{"compound": "Ru3Ir (100) surface", "space_group": "Imm2, No. 44", "system": "8.1 Å film", "method": "DFT (LDA)", "electronic density of states near the Fermi level (within about 0.2 eV) [states/eV per atom]": 1.522}
{"compound": "Nb5Pd2 (100) surface", "space_group": "I4/mmm, No. 139", "system": "6.6 Å film", "method": "hybrid DFT (HSE06)", "electronic density of states near the Fermi level (within about 0.2 eV) [states/eV per atom]": 0.785}
{"compound": "VNi3", "system": "thin film exposing the (10-10) face, about 8 Å thick, with Pd for the outermost Ni", "method": "DFT (LDA)", "electronic density of states near the Fermi level (within about 0.2 eV) [states/eV per atom]": 0.783}
{"compound": "Ba3Ge4", "space_group": "Immm", "system": "(100) surface, 10.6 Å film", "method": "HISS", "electronic density of states near the Fermi level (within about 0.2 eV) [states/eV per atom]": 0.291}